Calculated properties

Within DFT-r2SCAN, Ca2NiRhSi2 in P-4m2 is found to have a formation energy of -0.7 eV/atom.